According to HSE06 on r2SCAN geometries, the recoil ejection of Hf from the surface of hydroxylated monoclinic HfO2(001), with 7.6 bridging OH per nm², then modified (OH replaced by F: 5.7 per nm²) (kick along the outward normal to the Hf atom, which has 4 Hf-O and 2 Hf-F bonds to the surface and lies 1.16 Å below the highest atom, 1.06 nm² cell at 0 K) (remark: not checked against measurements) has a frozen-atom removal energy (to take neutral Hf far away with every atom frozen) of 25.60 eV.